Computed values

Formula, Space group, Case, Method, Remark, Result
amorphous TiO2, -, "one Ar atom, at one cell's lowest site, centred 2.34 Å from the nearest atom of the undisturbed glass, closest contact Ar to O 2.63 Å", r2SCAN+rVV10, not checked against measurements; a learned potential made the glass, "solution energy (from the free gas, negative if bound) 1.04 eV; zero-point correction to the solution energy 0.03 eV"
Lu-doped wurtzite GaN with Lu on 8.33% of cation sites, -, "(0001) film at +3% biaxial strain, one quasi-random Ga44Lu4N48 cell, lowest unconstrained path found for polarization reversal in 48 formula units", r2SCAN meta-GGA, not checked against measurements, switching barrier 87.6 meV per formula unit
amorphous form of InGaZnO₄, -, "O atom (bonded to 1 In, 1 Ga and 1 Zn; 2.81 Å from the defect) at interstitial H (charge -1; as a hydroxyl; nearest metals Zn at 2.5 Å, Zn at 2.5 Å, Ga at 2.7 Å, In at 2.9 Å and Ga at 3.0 Å)", r2SCAN meta-GGA, "not checked against measurements; a learned potential made the glass; it may ionize in a larger cell; metals trap two of the electrons, and in HSE06 such forms are almost never as stable as charge +1; without the cell's charged background, about 0.2 eV higher per unit of positive charge; with the core hole its sign may differ", initial-state O 1s binding-energy shift (relative to its element's mean in the defect-free film) -0.33 eV; initial-state O 1s binding-energy shift (relative to the same atom without the defect) -0.18 eV
bare Ru(0001), -, "S atom (in C4H4S; bonded to C, and to 2 Ru of the surface) of reacted thiophene (rearranged), coverage 0.99 per nm²", r2SCAN ΔSCF on r2SCAN+rVV10 geometries, "its lab check passed, but had no case like this; other products may be lower", "core-level S 2p3/2 binding energy (from the Fermi level, calibrated to one measured line) 162.35 eV"
gas-phase reaction GeMe3Et → GeMe2Et + Me, -, -, a collision-limit estimate on ωB97M-V//PBE0-D3(BJ), not checked against measurements, log10 of an upper bound on the high-pressure rate constant in s⁻¹ (200 °C) -18.4; log10 of an upper bound on the high-pressure rate constant in s⁻¹ (300 °C) -11.9; log10 of an upper bound on the high-pressure rate constant in s⁻¹ (400 °C) -7.4
hydroxylated m-HfO₂(1̄11) with terminal and bridging OH coverages of 2.3 and 2.3 nm⁻², -, "surface O atom (bonded to 2 H and Hf; 0.5 Å above the adsorbate-free surface's top heavy atom) beside intact adsorbed CoCp(CO)2, coverage 0.76 per nm²", HSE06 ΔSCF on r2SCAN+rVV10 geometries, "its lab check passed, but had no case like this; a bond of the surface opens; less sure, as electrons probably drifted into a level that the hole pulls down", "core-level O 1s binding energy (from the vacuum level of the adsorbate-free surface, calibrated to one measured line) 539.81 eV; core-level O 1s binding-energy shift (relative to the substrate's own line) 4.61 eV"
pristine Co(0001), -, "C atom (bonded to 3 H and N; one of 4 alike) of intact adsorbed SiMe2(NMe2)2, coverage 1.19 per nm²", PBEsol ΔSCF on r2SCAN+rVV10 geometries, not checked against measurements; the hole is probably overscreened in this small cell, "core-level C 1s binding-energy shift (relative to C bonded to 3 H and N in gaseous SiMe2(NMe2)2, after adding the adsorbate-free surface's work function) -0.24 eV"
diamond cubic Si, Fd-3m, "Pd on Si's site, neutral, 1e20 defects/cm³, 300 K, relaxation-time approximation", r2SCAN + T-matrix and Boltzmann transport, "this method missed its lab check; rough, as its electronic state depends on the k-points; rough, as an atom is too loosely held to be harmonic", phonon frequency (below which 50% of the heat is carried) 5.0 THz; phonon mean free path (below which 50% of the heat is carried) 26 nm
amorphous InGaZnO_x (In/Ga/Zn molar ratio 1/1/4), -, "O atom (bonded to 1 In and 3 Zn at 2.00 to 2.15 Å), defect-free, quenched sample 2", r2SCAN meta-GGA, "such values missed their lab check; a learned potential made the glass; the sign means little, as η is near 1", quadrupole coupling C_Q of ¹⁷O 2.24 MHz; field-gradient asymmetry η 0.96
"single Mn atom on free-standing monolayer 1H-MoSe₂ with a V_MoSe3 vacancy complex (one Mo and three neighbouring Se, cut from the upper face)", -, -, RPBE on r2SCAN+rVV10 geometries, the same calculation in r2SCAN+rVV10 missed its lab check, "binding energy (at its deepest site, against the free atom, positive if bound) 3.71 eV; energy relative to an adatom on the pristine sheet (at its deepest site) -3.54 eV"
α-quartz SiO2, P3221, "Ir on Si's site, net spin 3 μB at charge 0 and 2 μB at charge -1, in a metastable form at charge -1", DD-r2SCAN, such values missed their lab check, "relaxation energy (charge 0, from the geometry of charge -1) 1.09 eV; Huang Rhys factor (charge 0, from the geometry of charge -1) 33; effective phonon energy (charge 0, along the 0/-1 configuration coordinate) 25 meV; relaxation energy (charge -1, from the geometry of charge 0) 1.06 eV; Huang Rhys factor (charge -1, from the geometry of charge 0) 31; effective phonon energy (charge -1, along the 0/-1 configuration coordinate) 26 meV"
zinc-blende SiGe, -, "Zn interstitial (Znᵢ), an ordered alloy, net spin 0 μB at charge +2 and 1 μB at charge +1", DD-r2SCAN, such values missed their lab check, vertical emission energy if radiative (electron capture at charge +2) 1.00 eV; vertical photoionization energy (electron release from charge +1) 1.03 eV; vertical emission energy if radiative (hole capture at charge +1) 0.07 eV; vertical photoionization energy (hole release from charge +2) 0.10 eV
VN, "P6̄m2, hexagonal", "Co diffusing by the vacancy mechanism, on N's site, paired with a vacancy of N", HSE06 on r2SCAN geometries, not checked against measurements; an upper bound; a lower path may be missing; a hybrid on so coarse a k-mesh is unreliable in a metal; activation energies built on it missed their lab check, migration barrier (within the (001) plane) 3.65 eV
ligand-exchange pathway from TiF₄ + Si₂H₆ to TiHF₃ + SiH₃SiH₂F in the gas phase, -, -, r2SCAN-D4//ωB97X-D3(BJ), not checked against measurements, "activation enthalpy at 298 K (from separated reactants, singlet path) 102.7 kJ/mol"
periclase (MgO), -, "F incorporated on the O sublattice (F_O), charge +1", r2SCAN meta-GGA, -, on-site force constant of F (in any direction) 6.1 eV/Å²
first reaction intermediate formed when the HF₂⁻ ion cleaves the Si-O bond of SiF₃-OSi(OH)₃ (a model cluster for SiO₂) in aqueous solution, -, "3 further explicit waters, etchant at 1 mol/L, associative path; at this point: adduct", ωB97M-V/SMD//B3LYP-D4, -, Si-O Wiberg bond order (bond to the leaving group) 0.69; intrinsic atomic orbital charge on the central Si 2.06 e; intrinsic atomic orbital charge on the leaving O -1.03 e
amorphous In-Ga-Zn oxide (In:Ga:Zn = 2:1:1), -, "In atom (neighbours O at 2.08, 2.17, 2.23 and 2.24 Å; H at 1.87 Å; nearest metal Zn at 3.32 Å; 1.87 Å from the defect) at an O vacancy holding one H (charge +1; as H on metal; the missing O was bonded to 2 In and 1 Ga; nearest metals In at 2.1 Å, In at 2.4 Å, Zn at 2.6 Å, Ga at 2.7 Å and Zn at 3.1 Å)", HSE06 ΔSCF on r2SCAN geometries, "not checked against measurements; a learned potential made the glass; without the cell's charged background, about 0.2 eV higher per unit of positive charge", core-level In 3d binding-energy shift (relative to its element's mean in the defect-free film) 0.37 eV
water-induced Si–O bond scission in aqueous Si(OH)₃-OSiH₃ (a molecular model of SiO₂), -, "6 further explicit waters, in pure water, associative path", LC-ωPBE-D3(BJ)/SMD//B3LYP-D4, this method missed its lab check, "Gibbs energy barrier at 25 °C (largest rise from the reactants or any minimum reached first) 77.3 kJ/mol; log10 of the Eyring rate per bond in s⁻¹ (25 °C, in pure water) -0.7"
N₂H₄ adsorbed on the (111) face of iridium after preadsorption of 1.2 C5H4CH3 groups per nm², -, 1.61 nm² cell, rev-vdW-DF2, this method missed its lab check on clean surfaces, adsorption energy (negative if bound) -1.42 eV
wurtzite AlN, P63mc, "Ta on Al's site, neutral, 2 unpaired electrons, 1e20 defects/cm³, averaged over directions", PBEsol (partly with r2SCAN force constants) + T-matrix and Boltzmann transport, the same calculation in r2SCAN missed its lab check; leaves out scattering by the defect's spin or reorientation, lattice thermal conductivity at 300 K (with only the defect's mass change) 113 W/(m K); lattice thermal conductivity at 300 K (with only the defect's force-constant change) 185 W/(m K)
Ga dangling bond (backed by three N) with Si in place of the Ga near the interface of SiO2 on the polar faces of GaN, -, "0.6 Å into the GaN from interface 1, the Ga face, (0001), of GaN against SiO2", HSE06 hybrid DFT, one site in one model; this method missed its lab check, transition level above valence band of GaN (+2/+1) 1.92 eV; transition level above valence band of GaN (+1/0) 2.72 eV
Cu, Fm-3m, As on Cu's site at the extrinsic stacking fault on (111), PBEsol on r2SCAN geometries, not checked against measurements, "segregation energy (on the site nearest the fault plane, negative if bound) -0.138 eV"
gaseous Se(NEtMe)(OH)⁻, -, "doublet, anion of: (ethylmethylamido)(hydroxo)selenium", ωB97X-D3(BJ), -, zero-point energy 3.314 eV
amorphous InGaZnO_x (In/Ga/Zn molar ratio 4/2/3), -, "In atom (bonded to 5 O and 1 H; to 6 O without the defect; 2.34 Å from the defect) at an O vacancy holding one H (charge +1; as H on metal; the missing O was bonded to 3 In and 1 Zn; nearest metals In at 2.1 Å, In at 2.3 Å, Zn at 2.3 Å, In at 2.4 Å and Zn at 3.2 Å)", HSE06 on r2SCAN geometries, "such values missed their lab check, which had only other elements; a learned potential made the glass", quadrupole coupling C_Q of ¹¹⁵In -126 MHz